formula, space group, case, theory, remark, result
BaFe2S3, Cmcm, +4.5% shear strain between [100] and [001], DFT (PBEsol), -, average nearest-neighbor distance 2.290 Å; shortest Ba–neighbor distance in the first coordination shell 3.110 Å; d_max from Ba to its first coordination shell 3.857 Å
Ni2MnGe2, No. 63, applied [010]–[100] shear of +5.4%, DFT (PBE), -, average nearest-neighbor distance 2.395 Å; shortest Ni–neighbor distance in the first coordination shell 2.340 Å; d_max from Ni to its first coordination shell 2.769 Å
GaBP2, No. 115, in the AlBP2 lattice, DFT (r2SCAN), -, average nearest-neighbor distance 2.121 Å; average nearest-neighbor distance at the 4-coordinate Ga site 2.305 Å
Ru2SrAs2, No. 139, "-3% [100] uniaxial strain, lateral dimensions fixed", DFT (PBEsol), -, average nearest-neighbor distance 2.562 Å; shortest Ru–neighbor distance in the first coordination shell 2.385 Å; d_max from Ru to its first coordination shell 2.407 Å
Fe2Mo, P63/mmc, "+3% biaxial strain in the (10-10) plane, other dimensions held", DFT (PBEsol), doubtful, average nearest-neighbor distance 2.439 Å; shortest Fe–neighbor distance in the first coordination shell 2.270 Å; d_max from Fe to its first coordination shell 2.425 Å
AlB2N3, No. 8, "+2.4% biaxial strain in (001), no Poisson relaxation", rev-vdW-DF2, -, average nearest-neighbor distance 1.550 Å; shortest Al–neighbor distance in the first coordination shell 1.874 Å; d_max from Al to its first coordination shell 2.025 Å
V3Na2S6Te, No. 189, applied [0001]–[1-100] shear of +2.25%, DFT (r2SCAN), -, average nearest-neighbor distance 2.447 Å; shortest Te–neighbor distance in the first coordination shell 2.765 Å; d_max from Te to its first coordination shell 2.765 Å
C3Si, No. 156, applied [0001]–[1-100] shear of +2.4%, DFT (PBEsol), -, average nearest-neighbor distance 1.641 Å; shortest Si–neighbor distance in the first coordination shell 1.779 Å; d_max from Si to its first coordination shell 1.903 Å
Sc2InN3, No. 71, in the BiSc2N3 lattice, DFT (PBE), -, average nearest-neighbor distance 2.319 Å; average nearest-neighbor distance at the 6-coordinate In site 2.426 Å
SnHf2GeO8, No. 65, "+1.5% biaxial strain in (010), no Poisson relaxation", DFT (r2SCAN), -, average nearest-neighbor distance 1.998 Å; shortest Hf–neighbor distance in the first coordination shell 2.079 Å; d_max from Hf to its first coordination shell 2.092 Å
antiperovskite AlMn3C, -, in the Mn3GaC lattice, DFT (PBE), -, average nearest-neighbor distance 2.062 Å; average nearest-neighbor distance at the 12-coordinate Al site 2.693 Å
TiTe2, -, "freestanding sheet, biaxially strained in plane by +1.2%", DFT (PBE), -, average nearest-neighbor distance 2.789 Å; separation of the outermost nuclei along the surface normal 3.451 Å; shortest Te–neighbor distance in the first coordination shell 2.789 Å; d_max from Te to its first coordination shell 2.789 Å
MgSiPAs, No. 160, "+3% biaxial strain in (0001), no Poisson relaxation", DFT (PBEsol), -, average nearest-neighbor distance 2.383 Å; shortest P–neighbor distance in the first coordination shell 2.473 Å; d_max from P to its first coordination shell 2.629 Å
Ta2HfC3, I4/mmm, on the lattice of Ta2NbC3, DFT (PBEsol), -, average nearest-neighbor distance 2.211 Å; average nearest-neighbor distance at the 6-coordinate Hf site 2.232 Å
VTa3C4, No. 221, in the Hf3VC4 lattice, DFT (PBEsol), -, average nearest-neighbor distance 2.260 Å; average nearest-neighbor distance at the 6-coordinate Ta site 2.260 Å
Cd4SSe2Te, P3m1, "+1% biaxial strain in the (0001) plane, other dimensions held", DFT (r2SCAN), -, average nearest-neighbor distance 2.657 Å; shortest Te–neighbor distance in the first coordination shell 2.788 Å; d_max from Te to its first coordination shell 2.855 Å